First-principles data

[HSE06//r²SCAN+rVV10] restructured bare (0001)-oriented beta-Si3N4 surface after exchanging 0.7 × 10¹⁴ N atoms/cm² for 3 Br apiece, reaction N(surface) + 3/2 Br2(g) → 3 Br(surface) + 1/2 N2(g), 1.50 nm² slab cell (remark: not checked against measurements; a rebuilt layer, which a real surface needn't reach; its edge-sharing tetrahedra may be unusually reactive): mean reaction energy (from zero up to this coverage) = -6.53 eV
[rev-vdW-DF2//r²SCAN+rVV10] partially F-substituted Ge(100)-(2×1):H (one H per dimer atom, 1.6 H nm⁻² exchanged for F), reaction H(surface) + 1/2 F2(g) → F(surface) + 1/2 H2(g), 1.28 nm² slab cell (remark: r2SCAN+rVV10 missed its lab check on metals): mean reaction energy (from zero up to this coverage) = -3.10 eV
[RPBE//r²SCAN+rVV10] 4H-SiC(000-1):H (1 ML H on the top C layer) after substitution of 6.1 H nm⁻² by Br, reaction H(surface) + HBr(g) → Br(surface) + H2(g), 0.98 nm² slab cell (remark: r2SCAN+rVV10 missed its lab check on metals; on the hexagonally stacked one of this polytype's two terraces): mean reaction energy (from zero up to this coverage) = 1.19 eV, mean reaction energy (from 3.1 per nm² up to this coverage) = 1.54 eV
[RPBE//r²SCAN+rVV10] initially bare Rh(111), after adsorbing 4.0 S per nm², reaction H2S(g) → S(surface) + H2(g), 0.75 nm² cell (remark: r2SCAN+rVV10 missed its lab check; r2SCAN+rVV10's magnetism here may be an artefact): mean reaction energy (from zero up to this coverage) = -1.75 eV
[RPBE//r²SCAN+rVV10] partially Br-exchanged GaN(10-10) (2.0 NH2 per nm² replaced by Br), originally with one NH2 on each top Ga and one H on each top N, reaction NH2(surface) + HBr(g) → Br(surface) + NH3(g), 0.99 nm² slab cell (remark: not checked against measurements): mean reaction energy (from zero up to this coverage) = -1.07 eV, mean reaction energy (from 1.0 per nm² up to this coverage) = -1.07 eV
[rev-vdW-DF2//r²SCAN+rVV10] clean Nb(110) surface after uptake of 3.3 I atoms/nm², reaction 1/2 I2(g) → I(surface), 0.92 nm² slab cell (remark: r2SCAN+rVV10 missed its lab check): mean reaction energy (from zero up to this coverage) = -2.92 eV, mean reaction energy (from 1.1 per nm² up to this coverage) = -2.91 eV
[rev-vdW-DF2//r²SCAN+rVV10] initially bare amorphous Al2O3, after replacing 5.4 O per nm² by S, reaction O(surface) + 1/2 S2(g) → S(surface) + 1/2 O2(g), 1.11 nm² cell (remark: not checked against measurements; a rebuilt layer, which a real surface needn't reach; one patch of a glass that a learned potential made): mean reaction energy (from zero up to this coverage) = 2.18 eV
[RPBE//r²SCAN+rVV10] initially bare Si(100), with buckled dimers (p(2×2)), after adsorbing 8.5 I per nm², reaction I(g) → I(surface), 1.18 nm² cell (remark: r2SCAN+rVV10 missed its lab check on metals; a rebuilt layer, which a real surface needn't reach): mean reaction energy (from zero up to this coverage) = -1.86 eV